First-principles data

At the LAK on r2SCAN geometries level, an O atom (bonded to 2 In and 2 Ga; 3.52 Å from the defect) at an O vacancy with one H 2.7 Å away (charge -1; as H on metal; the missing O was bonded to 1 In and 2 Ga; the metals nearest to the vacant site are Ga at 0.8 Å, In at 2.3 Å, Ga at 2.8 Å, Ga at 3.2 Å and Ga at 3.5 Å) in non-crystalline In-Ga oxide of metal composition In:Ga = 1:2 (remark: such values missed their lab check; a learned potential made the glass; metals trap two of the electrons, and in HSE06 such forms are almost never as stable as charge +1) shows a quadrupole coupling C_Q of ¹⁷O of 3.12 MHz.

According to LAK on r2SCAN geometries, an O atom (bonded to 2 In and 1 Zn; 2.86 Å from the defect) at interstitial H (charge -1; as H on metal; nearest metals Zn at 1.6 Å, Zn at 1.7 Å, Zn at 2.8 Å, Zn at 2.8 Å and Ga at 3.0 Å) in amorphous phase of In-Ga-Zn-O with 2:1:3 cation stoichiometry (remark: such values missed their lab check; a learned potential made the glass; usually not the lowest form at this charge) has a quadrupole coupling C_Q of ¹⁷O of 3.89 MHz.

According to r2SCAN, an O atom (bonded to 4 In; 3.46 Å from the defect) at an O vacancy (charge 0; the missing O was bonded to 4 In; nearest metals In at 1.7 Å, In at 2.2 Å, In at 2.4 Å, In at 2.8 Å and In at 3.3 Å) in non-crystalline In-Ga oxide of metal composition In:Ga = 3:1 (remark: such values missed their lab check; a learned potential made the glass; it may ionize in a larger cell) has a quadrupole coupling C_Q of ¹⁷O of 2.21 MHz and a field-gradient asymmetry η of 0.64.

According to LAK on r2SCAN geometries, an O atom (bonded to 2 In and 2 Zn; 3.95 Å from the defect) at interstitial H (charge -1; as H on metal; nearest metals Zn at 1.8 Å, In at 1.9 Å, In at 2.3 Å, Zn at 2.8 Å and Zn at 3.2 Å) in non-crystalline In-Zn oxide of metal composition In:Zn = 1:2 (remark: such values missed their lab check; a learned potential made the glass; usually not the lowest form at this charge; includes a lasting rearrangement of the glass; the sign means little, as η is near 1) has a quadrupole coupling C_Q of ¹⁷O of 1.87 MHz.

According to LAK on r2SCAN geometries, an O atom (bonded to 2 In and 2 Zn; 3.24 Å from the defect) at interstitial H (charge +1; as a hydroxyl; nearest metals Zn at 2.3 Å, Zn at 2.5 Å, Zn at 2.8 Å, Ga at 3.1 Å and Zn at 3.1 Å) in amorphous phase of In-Ga-Zn-O with 3:1:2 cation stoichiometry (remark: such values missed their lab check; a learned potential made the glass; the sign means little, as η is near 1) has a quadrupole coupling C_Q of ¹⁷O of -1.71 MHz.

At the HSE06 on r2SCAN geometries level, an O atom (bonded to 2 Ga and 1 Zn; 3.72 Å from the defect) at interstitial H (charge +1; as a hydroxyl; nearest metals Ga at 2.4 Å, Zn at 2.6 Å, Ga at 2.7 Å, Zn at 2.9 Å and Ga at 3.1 Å) in non-crystalline Ga-Zn oxide of metal composition Ga:Zn = 1:1 (remark: such values missed their lab check; a learned potential made the glass) shows a quadrupole coupling C_Q of ¹⁷O of 5.21 MHz.

According to LAK on r2SCAN geometries, an O atom (bonded to 4 In and 1 Zn; 3.47 Å from the defect) at an O vacancy with one H 3.7 Å away (charge -1; as H on metal; the missing O was bonded to 3 In; the metals nearest to the vacant site are In at 1.9 Å, In at 2.0 Å, In at 2.4 Å, In at 2.7 Å and Zn at 4.0 Å) in non-crystalline In-Zn oxide of metal composition In:Zn = 5:1 (remark: such values missed their lab check; a learned potential made the glass; the structure isn't a minimum in HSE06; it may ionize in a larger cell; metals trap two of the electrons, and in HSE06 such forms are almost never as stable as charge +1; the sign means little, as η is near 1) has a quadrupole coupling C_Q of ¹⁷O of 1.29 MHz.

According to LAK on r2SCAN geometries, an O atom (of a hydroxyl; neighbours Zn at 2.02 Å (which has 4 O), In at 2.19 Å (6 O), In at 2.35 Å (6 O); H at 0.990 Å; 0.99 Å from the defect) at interstitial H (charge +1; as a hydroxyl; nearest metals Zn at 2.3 Å, In at 2.6 Å, In at 2.6 Å, In at 2.6 Å and In at 3.0 Å) in amorphous phase of In-Ga-Zn-O with 3:1:1 cation stoichiometry (remark: such values missed their lab check; a learned potential made the glass; the structure isn't a minimum in HSE06; includes a lasting rearrangement of the glass; the sign means little, as η is near 1) has a quadrupole coupling C_Q of ¹⁷O of -4.92 MHz and a field-gradient asymmetry η of 0.93.